Computed values

Crystal; Symmetry; Case; Method; Result
NaUP3O11; P21/c; (010) surface, ending in Na (out of NaO) over O (out of NaO), 2 O, O, O, P, PO, O, U, PO, 2 O, O, O, 2 O, PO, U, O, PO, P, O, O, 2 O, NaO, NaO and 2 O; r²SCAN; "occupied surface-state level above the bulk VBM 0.24 eV; offset of the empty surface band minimum below the bulk CBM 0.33 eV; mean in-plane tensile surface stress 0.0 N/m"
Ca1 O2 Zn1 (100); Pna21; terminated by CaO over Zn; r²SCAN; "occupied surface-state level above the bulk VBM 0.14 eV; mean in-plane tensile surface stress 0.0 N/m"
4H-aluminium nitride (11-20); -; terminated by AlN over AlN; r²SCAN; "occupied surface-state level above the bulk VBM 0.40 eV; offset of the empty surface band minimum below the bulk CBM 0.76 eV; mean in-plane tensile surface stress -0.8 N/m"
Cs2HgI4 (caesium tetraiodomercurate); P21/m; (001) slab, terminated by Cs over I; r²SCAN+rVV10; "occupied surface-state level above the bulk VBM 0.12 eV; mean in-plane tensile surface stress 0.1 N/m"
Bi1 Ga1 O6 Sr2 (101); I4/m; terminated by half a plane of Ga over O; r²SCAN; "occupied surface-state level above the bulk VBM 0.36 eV; mean in-plane tensile surface stress -1.2 N/m"
Ge1 O4 Ti1 (100); I-4m2; terminated by Ge1 O4 Ti1 over Ge1 O4 Ti1; r²SCAN; "occupied surface-state level above the bulk VBM 0.18 eV; mean in-plane tensile surface stress -0.7 N/m"
V4Co5Sb5; I-4; (110) surface, ending in half a plane of Sb over Co; r²SCAN; "occupied surface-state level above the bulk VBM 0.28 eV; offset of the empty surface band minimum below the bulk CBM 0.29 eV; mean in-plane tensile surface stress 1.6 N/m"
Co1 Cs2 O3 (021); Cmce; terminated by Cs over O (out of CoO), Cs, O, Co (out of CoO), O and 2 O; r²SCAN+U; "occupied surface-state level above the bulk VBM 0.15 eV; mean in-plane tensile surface stress 0.4 N/m"
NH4AlF4 (ammonium tetrafluoroaluminate); P42/mbc; (102) slab, terminated by half a plane of F over HF2, half a plane of F and 3 H; r²SCAN+rVV10; "occupied surface-state level above the bulk VBM 0.52 eV; offset of the empty surface band minimum below the bulk CBM 0.28 eV; mean in-plane tensile surface stress 0.8 N/m"
LaCuOTe; P4/nmm; (102) surface, ending in CuO over Te; r²SCAN; "occupied surface-state level above the bulk VBM 0.34 eV; mean in-plane tensile surface stress 1.1 N/m"
gamma-indium sesquiselenide (10-10); P61; terminated by Se over In2Se3; r²SCAN+rVV10; "occupied surface-state level above the bulk VBM 0.21 eV; mean in-plane tensile surface stress 0.5 N/m"
Ca2 Mn3 O8 (31-1); C2/m; terminated by 2 O over Mn; r²SCAN+U; "occupied surface-state level above the bulk VBM 0.55 eV; offset of the empty surface band minimum below the bulk CBM 0.11 eV; mean in-plane tensile surface stress 0.9 N/m"
Cr2 O8 Sr1 Zn1 (11-212); R-3; terminated by 2 O (out of Cr2 O8 Sr1 Zn1) over SrZnCr2O6 (out of Cr2 O8 Sr1 Zn1) and Cr2 O8 Sr1 Zn1; r²SCAN; "occupied surface-state level above the bulk VBM 0.33 eV; mean in-plane tensile surface stress 0.7 N/m"
K2 Na1 O3 Tl1 (010); P21/c; terminated by K over K and NaTlO; r²SCAN; "occupied surface-state level above the bulk VBM 1.14 eV; mean in-plane tensile surface stress 0.0 N/m"
C8H8Cu2N8; P21/c; (10-2) surface, ending in N (out of CNH) over CH (out of CNH) and H; r²SCAN+rVV10; "occupied surface-state level above the bulk VBM 0.48 eV; mean in-plane tensile surface stress 0.0 N/m"
Ba1 Cs1 Li1 O7 P2 (001); P21/c; terminated by Cs over O; r²SCAN; "occupied surface-state level above the bulk VBM 0.12 eV; mean in-plane tensile surface stress 0.2 N/m"